Calculated properties

Calculations on C substituting for Al complexed with an Al monovacancy (C(Al)–V(Al)) in α-Al2O3 (R-3c) (charge +2, spin 2, about C1 symmetry, nucleus: Al with 6 O at 1.89 to 1.94 Å, part of the defect, 3.69 Å from the atom with the most spin) with r²SCAN on HSE06 geometries (remark: the ground state is unsure) yield a ²⁷Al C_Q of 3.24 MHz and an integrated spin magnetization in the atom's Voronoi volume of 0.000 electrons.